Relaxed structures from a DFT study of interstitial O near the interface of orthorhombic Hf0.5Zr0.5O2(100) on amorphous SiO2

They can include metastable forms and reference structures, such as a clean host or a free molecule. Learned potentials proposed many of the starting structures, and made any amorphous part.

A periodic cell (Hf25O175Si37Zr25, charge -1, net moment 1 μB), relaxed in HSE06:
262
Lattice="11.3069 0 0 0.0483 11.343 0 0 0 25.8547" pbc="T T T"
O 9.689 7.98 0.034
O 11.206 10.244 0.064
O 6.745 1.054 0.171
O 2.884 5.994 0.18
O 9.314 1.866 0.262
O 0.346 6.779 0.334
O 4.952 7.64 0.252
O 7.266 8.842 0.265
O 4.914 4.14 0.401
O 2.454 10.922 0.387
Zr 2.409 1.829 0.969
Zr 9.111 4.117 0.957
Hf 1.094 4.968 0.97
Hf 3.56 9.302 1.095
Zr 11.293 8.588 1.226
Zr 4.65 5.832 1.322
Zr 6.836 10.687 1.296
Hf 10.456 0.599 1.447
Hf 5.912 2.779 1.362
Hf 8.226 7.395 1.42
O 4.242 1.617 1.785
O 10.905 3.7 1.84
O 8.79 10.744 1.755
O 6.59 6.208 1.88
O 1.857 8.459 1.901
O 7.683 3.325 2.424
O 2.01 3.407 2.435
O 5.318 10.085 2.414
O 0.929 1.088 2.459
O 8.884 5.61 2.592
O 9.902 7.928 2.58
O 6.472 1.021 2.747
O 3.195 5.587 2.667
O 4.147 7.919 2.678
O 11.021 10.231 2.704
O 0.7 6.147 2.939
O 5.288 4.057 2.989
O 7.485 8.697 2.964
O 3.014 10.743 3.024
O 9.784 1.631 3.099
Zr 4.593 0.509 3.629
Zr 0.251 2.849 3.625
Zr 2.417 7.328 3.639
Zr 7.058 5.12 3.664
Zr 9.267 9.692 3.749
Hf 7.947 1.812 4.032
Hf 3.426 4.082 4.027
Hf 10.303 6.299 4.035
Hf 5.65 8.592 3.981
Hf 1.257 10.881 3.995
O 3.514 1.998 4.457
O 10.34 4.246 4.517
O 5.833 6.537 4.475
O 1.258 8.8 4.513
O 8.11 11.107 4.535
O 0.511 1.284 5.016
O 5.067 10.346 5.029
O 7.296 3.561 5.051
O 2.756 5.82 5.125
O 9.572 8.098 5.072
O 1.677 3.557 5.213
O 8.476 5.828 5.229
O 6.2 1.291 5.338
O 3.953 8.081 5.275
O 10.725 10.377 5.289
O 4.69 4.271 5.703
O 0.194 6.543 5.713
O 6.975 8.826 5.667
O 2.484 11.098 5.705
O 9.177 2.032 5.75
Zr 2.298 1.81 6.289
Zr 9.104 4.087 6.313
Zr 4.569 6.351 6.3
Zr 0.077 8.636 6.3
Zr 6.851 10.886 6.304
Hf 10.357 0.635 6.63
Hf 8.128 7.436 6.619
Hf 3.638 9.687 6.629
Hf 5.849 2.882 6.663
Hf 1.363 5.14 6.664
O 6.423 6.259 7.112
O 1.916 8.572 7.144
O 4.132 1.749 7.175
O 10.94 4.001 7.157
O 8.674 10.842 7.189
O 0.813 1.156 7.569
O 5.397 10.24 7.644
O 7.618 3.442 7.704
O 3.14 5.675 7.69
O 9.902 7.964 7.66
O 2 3.403 7.891
O 8.766 5.705 7.853
O 4.255 7.986 7.87
O 11.036 10.236 7.857
O 6.512 1.168 7.974
O 0.752 6.269 8.341
O 7.522 8.59 8.322
O 9.758 1.763 8.42
O 5.242 3.978 8.401
O 3.058 10.841 8.366
Zr 0.189 2.892 8.943
Zr 6.928 5.23 8.918
Zr 2.495 7.431 8.911
Zr 9.244 9.748 8.91
Zr 4.719 0.67 8.973
Hf 10.22 6.409 9.22
Hf 1.233 10.838 9.212
Hf 7.915 1.922 9.337
Hf 5.692 8.702 9.281
Hf 3.416 4.057 9.351
O 5.686 6.611 9.677
O 1.204 8.761 9.676
O 10.255 4.346 9.812
O 3.545 2.014 9.982
O 8.293 11.283 9.979
O 0.709 1.262 10.059
O 5.15 10.472 10.22
O 2.74 5.836 10.26
O 9.599 8.165 10.25
O 7.309 3.703 10.389
O 8.389 6 10.415
O 10.723 10.396 10.411
O 1.559 3.584 10.512
O 6.178 1.456 10.601
O 3.878 8.219 10.552
O 6.965 8.929 10.928
O 4.658 4.325 11.048
O 11.324 6.513 11.036
O 9.167 2.2 11.136
O 2.27 10.871 11.135
Zr 9.001 4.321 11.496
Zr 4.434 6.433 11.462
Zr 0.124 8.645 11.47
Zr 2.153 1.669 11.568
Zr 6.677 10.946 11.652
Hf 9.871 0.345 11.772
Hf 1.232 5.163 11.936
Hf 8.216 7.599 11.859
Hf 5.885 3.054 12.114
O 6.368 6.416 12.164
O 1.802 8.293 12.33
Hf 3.313 9.564 12.348
O 0.328 1.421 12.529
O 10.813 3.968 12.51
O 8.388 10.81 12.546
O 2.979 5.887 12.833
O 3.509 0.988 12.942
O 9.901 8.166 12.912
O 2.075 3.329 13.014
O 8.767 5.84 13.001
O 10.95 10.331 13.006
O 6.127 1.249 13.106
O 5.164 10.393 13.097
O 7.397 3.892 13.192
O 4.602 7.774 13.197
O 9.371 1.958 13.362
Si 10.926 2.6 13.356
O 4.621 3.417 13.613
Si 6.085 7.272 13.579
O 7.281 8.303 13.551
Si 4.82 0.526 13.773
O 0.78 5.851 13.806
Si 7.781 5.197 14.141
Si 10.328 9.259 14.053
O 2.697 9.868 14.236
Si 3.143 3.496 14.253
Si 2.26 6.116 14.341
O 6.469 6.064 14.632
O 0.037 2.679 14.879
O 0.294 8.719 14.872
O 2.9 4.854 15.116
O 2.517 7.426 15.234
Si 1.869 8.916 15.221
O 9.194 9.578 15.163
O 4.797 0.699 15.398
O 2.879 2.356 15.398
O 8.665 4.997 15.484
O 0.388 0.277 16.036
Si 11.178 1.79 16.205
Si 4.1 1.868 16.318
O 9.589 1.681 16.531
O 5.072 3.164 16.541
O 9.524 7.336 16.486
Si 9.399 5.747 16.729
Si 9.216 8.923 16.651
O 1.776 9.516 16.75
O 10.787 4.975 17.049
Si 0.546 10.47 17.187
O 7.51 3.038 17.34
O 0.606 2.631 17.372
O 7.788 9.124 17.444
O 10.442 9.671 17.426
O 3.655 1.43 17.832
Si 8.75 2.156 17.821
Si 6.05 3.552 17.758
Si 11.095 3.8 18.134
O 8.631 5.551 18.125
O 6.105 5.124 18.177
O 0.832 11.309 18.548
O 8.195 0.871 18.614
O 9.754 3.07 18.714
Si 7.076 8.897 18.906
O 5.565 2.707 19.048
Si 7.34 5.792 19.023
O 5.462 9.033 19.19
Si 4.227 1.841 19.307
O 7.314 7.365 19.314
O 0.642 4.344 19.362
O 1.286 6.891 19.716
O 7.771 9.96 19.909
Si 8.457 0.05 19.973
Si 0.306 10.921 20.021
O 4.636 0.51 20.105
O 0.56 9.349 20.104
O 10.06 11.187 20.2
O 3.294 2.664 20.369
O 7.471 5.06 20.45
Si 1.161 5.43 20.398
O 3.09 8.714 20.431
Si 1.56 8.22 20.599
Si 4.695 8.786 20.617
O 2.63 5.082 20.935
O 0.989 0.417 21.17
O 7.949 0.932 21.205
O 5.079 4.349 21.228
Si 3.567 3.887 21.429
O 5.196 7.447 21.378
Si 4.666 0.165 21.69
Si 6.579 4.617 21.716
O 0.193 5.521 21.696
O 5.071 9.945 21.687
O 1.086 7.932 22.123
O 7.221 3.264 22.292
O 3.259 0.409 22.384
Si 7.226 1.665 22.413
O 5.73 1.071 22.497
Si 1.689 0.634 22.591
O 6.497 5.771 22.851
Si 0.465 6.619 22.862
Si 5.466 7.02 22.918
O 3.355 3.637 23.021
O 1.381 2.11 23.176
O 4.095 6.672 23.676
O 10.411 6.774 23.709
O 1.235 10.899 23.699
O 8.06 1.372 23.775
O 6.168 8.218 23.772
O 1.627 6.211 23.886
Si 2.497 2.835 24.147
Si 2.839 6.941 24.697
O 3.301 1.729 24.981
O 2.679 8.467 25.188
Si 7.93 1.888 25.28
Si 10.197 6.442 25.299
Si 5.88 8.671 25.28
Si 1.145 11.083 25.286
O 1.865 3.573 25.499
O 10.685 4.799 25.543
O 7.452 3.391 25.64
O 5.212 10.095 25.66
O 0.59 1.206 25.795
O 8.648 5.894 25.839

A periodic cell (Hf25O175Si37Zr25, charge -1, net moment 1 μB), relaxed in HSE06:
262
Lattice="11.3069 0 0 0.0483 11.343 0 0 0 25.8547" pbc="T T T"
O 9.688 7.992 0.03
O 11.206 10.253 0.057
O 6.747 1.062 0.159
O 2.882 6 0.193
O 4.949 7.644 0.248
O 9.316 1.879 0.259
O 0.339 6.785 0.338
O 7.264 8.847 0.254
O 4.916 4.15 0.394
O 2.456 10.928 0.38
Zr 2.411 1.839 0.962
Zr 9.11 4.127 0.952
Hf 1.089 4.973 0.96
Hf 3.561 9.309 1.089
Zr 11.295 8.599 1.221
Zr 4.653 5.837 1.323
Zr 6.838 10.695 1.283
Hf 10.459 0.61 1.439
Hf 5.915 2.789 1.354
Hf 8.227 7.407 1.417
O 8.791 10.753 1.743
O 4.244 1.628 1.774
O 10.903 3.711 1.834
O 6.593 6.221 1.877
O 1.857 8.469 1.898
O 0.933 1.1 2.448
O 7.686 3.337 2.418
O 2.012 3.422 2.426
O 5.321 10.097 2.404
O 8.886 5.622 2.588
O 9.905 7.939 2.576
O 6.475 1.032 2.734
O 3.208 5.601 2.678
O 4.148 7.934 2.675
O 11.023 10.243 2.696
O 0.705 6.155 2.937
O 5.293 4.067 2.982
O 7.488 8.71 2.957
O 3.019 10.755 3.013
O 9.787 1.642 3.091
Zr 4.597 0.522 3.618
Zr 0.254 2.862 3.618
Zr 2.419 7.338 3.637
Zr 7.06 5.134 3.661
Zr 9.269 9.704 3.741
Hf 7.949 1.826 4.02
Hf 3.43 4.095 4.027
Hf 10.307 6.311 4.03
Hf 5.654 8.604 3.975
Hf 1.262 10.891 3.985
O 3.516 2.01 4.444
O 10.345 4.258 4.511
O 5.839 6.551 4.471
O 1.261 8.812 4.508
O 8.113 11.122 4.524
O 0.514 1.295 5.001
O 7.3 3.576 5.045
O 5.07 10.359 5.02
O 2.757 5.834 5.129
O 9.574 8.112 5.066
O 1.682 3.568 5.213
O 8.481 5.841 5.226
O 6.2 1.308 5.322
O 3.958 8.093 5.272
O 10.728 10.389 5.277
O 9.179 2.049 5.737
O 4.696 4.287 5.696
O 0.196 6.557 5.709
O 6.978 8.841 5.661
O 2.492 11.113 5.691
Zr 2.305 1.819 6.279
Zr 9.108 4.101 6.307
Zr 4.576 6.364 6.299
Zr 0.073 8.65 6.292
Zr 6.857 10.905 6.293
Hf 10.358 0.65 6.612
Hf 8.127 7.452 6.616
Hf 3.647 9.702 6.619
Hf 5.86 2.898 6.656
Hf 1.366 5.157 6.662
O 6.427 6.273 7.111
O 1.917 8.601 7.138
O 4.135 1.773 7.166
O 10.946 4.015 7.151
O 8.676 10.859 7.173
O 0.819 1.162 7.547
O 5.404 10.256 7.637
O 7.629 3.455 7.7
O 3.145 5.692 7.691
O 9.902 7.979 7.654
O 11.024 10.252 7.847
O 6.516 1.185 7.949
O 1.998 3.42 7.901
O 8.768 5.719 7.853
O 4.258 8.007 7.868
O 0.756 6.292 8.332
O 7.525 8.604 8.321
O 3.065 10.864 8.349
O 9.778 1.776 8.397
O 5.253 3.998 8.389
Zr 0.192 2.912 8.937
Zr 6.936 5.241 8.922
Zr 2.492 7.466 8.902
Zr 9.232 9.781 8.917
Zr 4.742 0.677 8.951
Hf 10.217 6.445 9.209
Hf 1.228 10.853 9.169
Hf 7.937 1.929 9.33
Hf 3.425 4.085 9.341
Hf 5.7 8.722 9.285
O 5.701 6.637 9.677
O 1.183 8.789 9.655
O 10.304 4.379 9.812
O 8.231 11.274 9.94
O 0.764 1.29 10.023
O 3.599 2.031 9.983
O 2.737 5.872 10.249
O 9.598 8.199 10.249
O 5.156 10.494 10.22
O 7.317 3.712 10.383
O 8.419 5.993 10.42
O 10.713 10.47 10.425
O 3.886 8.248 10.545
O 6.192 1.478 10.593
O 1.632 3.593 10.556
O 6.982 8.941 10.943
O 4.679 4.372 11.017
O 0.03 6.58 11.011
O 9.187 2.2 11.068
O 2.261 10.866 11.086
Zr 2.201 1.614 11.516
Zr 9.034 4.283 11.497
Zr 4.434 6.465 11.453
Zr 0.126 8.71 11.463
Zr 6.704 10.963 11.644
Hf 9.918 0.427 11.845
Hf 1.216 5.235 11.868
Hf 8.223 7.581 11.856
Hf 5.859 3.058 12.067
O 6.37 6.419 12.154
O 1.817 8.323 12.303
O 10.886 3.991 12.433
Hf 3.322 9.613 12.364
O 0.415 1.371 12.508
O 8.394 10.931 12.582
O 2.993 5.825 12.823
O 3.456 0.808 12.945
O 9.908 8.162 12.902
O 8.761 5.796 13
O 10.953 10.322 13.032
O 6.072 1.265 13.083
O 5.22 10.357 13.112
O 1.815 3.228 13.164
O 7.341 3.863 13.2
O 4.601 7.765 13.196
O 9.619 2.104 13.39
Si 11.295 2.699 13.353
O 4.413 3.308 13.471
Si 6.088 7.264 13.575
O 7.299 8.279 13.559
Si 4.819 0.483 13.772
O 0.78 5.869 13.766
Si 7.761 5.165 14.136
Si 10.34 9.23 14.063
Si 3.034 3.428 14.288
Si 2.26 6.085 14.319
O 2.712 9.832 14.26
O 6.449 6.041 14.619
O 0.086 2.654 14.946
O 0.307 8.675 14.87
O 2.845 4.804 15.118
O 2.533 7.38 15.226
Si 1.88 8.868 15.227
O 9.209 9.547 15.175
O 4.803 0.677 15.394
O 2.849 2.291 15.437
O 8.636 4.974 15.485
O 0.383 0.233 16.062
Si 11.167 1.745 16.237
Si 4.101 1.828 16.328
O 9.574 1.634 16.542
O 5.048 3.149 16.521
O 9.528 7.3 16.483
Si 9.386 5.712 16.724
Si 9.224 8.887 16.661
O 1.783 9.459 16.758
O 10.764 4.918 17.041
Si 0.559 10.418 17.2
O 7.487 3.017 17.3
O 0.571 2.569 17.437
O 10.454 9.621 17.443
O 7.795 9.095 17.452
Si 6.036 3.546 17.732
O 3.676 1.387 17.842
Si 8.713 2.128 17.809
O 6.099 5.117 18.149
O 8.625 5.535 18.127
Si 11.054 3.761 18.152
O 8.128 0.858 18.608
O 0.876 11.24 18.562
O 9.699 3.045 18.72
Si 7.074 8.879 18.911
O 5.558 2.715 19.033
Si 7.327 5.774 19.014
O 5.459 9.027 19.192
Si 4.239 1.829 19.311
O 7.297 7.344 19.319
O 0.582 4.334 19.38
O 1.248 6.884 19.72
O 7.775 9.938 19.915
Si 8.437 0.042 19.962
Si 0.295 10.907 20.026
O 4.675 0.515 20.12
O 10.051 11.217 20.14
O 0.51 9.333 20.17
O 3.288 2.648 20.358
O 7.452 5.035 20.437
Si 1.129 5.42 20.4
O 3.069 8.707 20.397
Si 1.544 8.208 20.606
Si 4.673 8.776 20.609
O 2.606 5.066 20.908
O 0.965 0.418 21.172
O 7.943 0.913 21.207
O 5.058 4.348 21.21
Si 3.548 3.879 21.413
O 5.167 7.436 21.373
Si 4.665 0.154 21.701
Si 6.558 4.603 21.705
O 0.183 5.509 21.713
O 5.034 9.928 21.691
O 1.125 7.903 22.142
O 7.188 3.246 22.283
O 3.249 0.425 22.367
Si 7.222 1.649 22.416
O 5.737 1.031 22.529
Si 1.679 0.638 22.585
O 6.482 5.761 22.837
Si 0.471 6.606 22.876
Si 5.451 7.012 22.913
O 3.341 3.638 23.006
O 1.368 2.113 23.171
O 4.085 6.664 23.679
O 10.414 6.788 23.71
O 1.238 10.9 23.694
O 8.076 1.381 23.77
O 6.16 8.209 23.764
O 1.62 6.187 23.91
Si 2.487 2.839 24.137
Si 2.834 6.937 24.704
O 3.295 1.734 24.97
O 2.672 8.466 25.185
Si 7.935 1.897 25.274
Si 10.194 6.453 25.298
Si 5.877 8.671 25.27
Si 1.146 11.09 25.281
O 1.861 3.579 25.491
O 10.681 4.808 25.535
O 7.453 3.4 25.632
O 5.21 10.097 25.647
O 0.592 1.214 25.787
O 8.645 5.905 25.835

A periodic cell (Hf25O175Si37Zr25, charge -2), relaxed in HSE06:
262
Lattice="11.3069 0 0 0.0483 11.343 0 0 0 25.8547" pbc="T T T"
O 9.683 7.984 0.038
O 11.205 10.239 0.056
O 6.737 1.056 0.155
O 2.881 5.999 0.182
O 9.309 1.866 0.253
O 0.343 6.785 0.334
O 4.946 7.639 0.259
O 7.259 8.845 0.266
O 4.912 4.151 0.388
O 2.449 10.928 0.388
Zr 2.397 1.831 0.975
Zr 9.103 4.122 0.956
Hf 1.09 4.975 0.981
Hf 3.555 9.317 1.122
Zr 11.287 8.591 1.234
Zr 4.642 5.832 1.332
Zr 6.829 10.696 1.296
Hf 10.447 0.598 1.444
Hf 5.9 2.785 1.352
Hf 8.217 7.398 1.425
O 8.782 10.743 1.741
O 4.232 1.622 1.778
O 10.896 3.702 1.832
O 6.585 6.208 1.875
O 1.85 8.46 1.9
O 7.67 3.327 2.412
O 1.995 3.407 2.427
O 5.313 10.083 2.415
O 0.921 1.086 2.451
O 8.876 5.611 2.586
O 9.894 7.928 2.584
O 6.46 1.024 2.724
O 3.173 5.584 2.662
O 4.136 7.916 2.687
O 11.009 10.233 2.697
O 0.685 6.146 2.934
O 5.273 4.065 2.973
O 7.477 8.69 2.965
O 3.009 10.736 3.01
O 9.772 1.633 3.082
Zr 4.592 0.513 3.634
Zr 0.235 2.849 3.626
Zr 7.048 5.124 3.668
Zr 2.406 7.326 3.652
Zr 9.257 9.69 3.757
Hf 7.932 1.814 4.022
Hf 3.41 4.082 4.028
Hf 10.29 6.3 4.041
Hf 5.644 8.589 3.993
Hf 1.25 10.875 3.994
O 3.492 1.996 4.437
O 10.325 4.245 4.506
O 5.82 6.532 4.468
O 1.249 8.797 4.508
O 8.087 11.107 4.511
O 0.494 1.281 5.005
O 7.277 3.561 5.04
O 5.048 10.343 5.024
O 2.739 5.818 5.121
O 9.556 8.097 5.075
O 1.659 3.557 5.203
O 8.465 5.825 5.226
O 6.169 1.293 5.296
O 3.944 8.074 5.283
O 10.718 10.369 5.274
O 9.159 2.029 5.721
O 4.671 4.269 5.69
O 0.18 6.543 5.708
O 6.959 8.821 5.666
O 2.47 11.094 5.694
Zr 2.276 1.81 6.289
Zr 9.088 4.083 6.316
Zr 4.552 6.344 6.314
Zr 0.055 8.639 6.314
Zr 6.829 10.894 6.303
Hf 10.339 0.632 6.621
Hf 8.114 7.437 6.635
Hf 3.612 9.681 6.642
Hf 5.831 2.875 6.657
Hf 1.343 5.139 6.669
O 10.922 3.998 7.144
O 6.408 6.255 7.109
O 1.895 8.558 7.139
O 8.665 10.815 7.141
O 4.106 1.749 7.151
O 0.802 1.15 7.564
O 5.378 10.223 7.632
O 7.604 3.434 7.694
O 3.119 5.672 7.683
O 9.892 7.96 7.666
O 6.469 1.162 7.905
O 1.975 3.403 7.882
O 8.754 5.698 7.852
O 4.224 7.978 7.886
O 11.023 10.242 7.853
O 0.734 6.269 8.339
O 7.505 8.563 8.328
O 9.743 1.74 8.351
O 5.227 3.978 8.382
O 3.026 10.835 8.358
Zr 0.172 2.878 8.945
Zr 6.922 5.216 8.925
Zr 2.464 7.428 8.931
Zr 9.222 9.775 8.931
Zr 4.702 0.661 8.959
Hf 10.206 6.415 9.24
Hf 1.198 10.859 9.23
Hf 7.91 1.887 9.313
Hf 3.401 4.051 9.348
Hf 5.682 8.681 9.284
O 5.67 6.59 9.677
O 1.173 8.779 9.677
O 10.272 4.348 9.807
O 8.087 11.206 9.83
O 3.526 2.012 9.936
O 0.717 1.285 10.068
O 2.739 5.832 10.248
O 5.112 10.451 10.201
O 9.575 8.178 10.26
O 7.281 3.692 10.385
O 8.397 5.969 10.418
O 10.666 10.472 10.432
O 1.547 3.596 10.504
O 6.131 1.453 10.564
O 3.854 8.202 10.577
O 9.15 2.142 10.954
O 4.639 4.3 11.048
O 11.318 6.525 11.037
O 6.908 8.87 10.952
O 2.27 10.877 11.142
Zr 9.017 4.235 11.477
Zr 4.426 6.408 11.469
Zr 0.079 8.704 11.466
Zr 2.166 1.701 11.579
Zr 6.66 10.927 11.598
Hf 8.209 7.564 11.868
Hf 9.87 0.464 11.97
Hf 1.184 5.144 11.957
Hf 5.905 3.039 12.097
O 6.367 6.354 12.166
O 1.752 8.326 12.339
Hf 3.29 9.552 12.327
O 10.8 3.899 12.543
O 8.375 10.746 12.457
O 0.433 1.447 12.598
O 2.923 5.934 12.807
O 3.553 1.038 12.929
O 9.9 8.148 12.922
O 2.178 3.38 12.973
O 8.783 5.799 12.98
O 10.96 10.31 13.033
O 6.158 1.224 13.075
O 5.146 10.38 13.075
O 7.46 3.821 13.186
O 4.615 7.714 13.226
O 9.513 1.768 13.521
Si 10.902 2.545 13.466
O 4.702 3.452 13.632
Si 6.094 7.196 13.59
O 7.289 8.23 13.575
Si 4.845 0.518 13.748
O 0.763 5.822 13.843
Si 7.824 5.14 14.128
Si 10.328 9.235 14.063
Si 3.209 3.527 14.234
O 2.696 9.87 14.235
Si 2.251 6.125 14.337
O 6.497 5.981 14.631
O 0.193 2.773 14.93
O 0.285 8.714 14.908
O 2.959 4.888 15.094
O 2.503 7.431 15.24
Si 1.867 8.925 15.222
O 9.184 9.562 15.161
O 4.83 0.697 15.379
O 2.938 2.389 15.383
O 8.717 4.986 15.479
O 0.423 0.317 16.045
Si 11.248 1.846 16.211
Si 4.146 1.874 16.296
O 9.658 1.752 16.545
O 5.131 3.156 16.542
O 9.547 7.337 16.507
Si 9.427 5.744 16.73
Si 9.229 8.925 16.652
O 1.78 9.535 16.753
O 10.815 4.984 17.084
Si 0.552 10.497 17.179
O 0.662 2.643 17.427
O 7.555 3.053 17.379
O 7.799 9.122 17.449
O 10.444 9.698 17.419
O 3.686 1.441 17.814
Si 8.809 2.177 17.834
Si 6.085 3.551 17.77
O 8.641 5.556 18.121
Si 11.133 3.809 18.165
O 6.118 5.124 18.194
O 8.261 0.869 18.602
O 0.826 11.323 18.554
O 9.793 3.085 18.759
Si 7.091 8.902 18.908
Si 7.358 5.798 19.025
O 5.59 2.703 19.057
O 5.476 9.038 19.196
Si 4.239 1.85 19.295
O 7.328 7.371 19.323
O 0.678 4.359 19.392
O 1.323 6.906 19.732
O 7.781 9.973 19.906
Si 8.478 0.058 19.972
Si 0.316 10.928 20.026
O 4.624 0.513 20.099
O 0.576 9.356 20.101
O 10.072 11.179 20.248
O 3.312 2.682 20.359
Si 1.19 5.448 20.42
O 7.492 5.075 20.459
O 3.106 8.742 20.451
Si 1.578 8.239 20.612
Si 4.713 8.801 20.626
O 2.655 5.099 20.964
O 1.013 0.423 21.168
O 7.947 0.955 21.184
O 5.1 4.351 21.233
Si 3.587 3.89 21.435
O 5.204 7.46 21.386
Si 4.674 0.179 21.685
Si 6.598 4.631 21.722
O 0.206 5.545 21.704
O 5.101 9.964 21.688
O 1.092 7.955 22.134
O 7.245 3.281 22.299
O 3.271 0.41 22.393
Si 7.236 1.681 22.404
O 5.733 1.102 22.479
Si 1.701 0.64 22.595
O 6.506 5.784 22.856
Si 0.471 6.642 22.873
Si 5.468 7.029 22.928
O 3.374 3.63 23.025
O 1.391 2.118 23.171
O 4.096 6.675 23.68
O 10.413 6.791 23.713
O 1.239 10.905 23.697
O 8.062 1.371 23.765
O 6.162 8.229 23.78
O 1.632 6.227 23.89
Si 2.503 2.84 24.153
Si 2.844 6.953 24.708
O 3.3 1.728 24.984
O 2.683 8.479 25.19
Si 7.926 1.889 25.273
Si 10.194 6.448 25.303
Si 5.869 8.675 25.291
Si 1.142 11.084 25.286
O 1.864 3.579 25.497
O 10.682 4.807 25.541
O 7.449 3.393 25.626
O 5.202 10.1 25.666
O 0.582 1.207 25.787
O 8.642 5.898 25.833
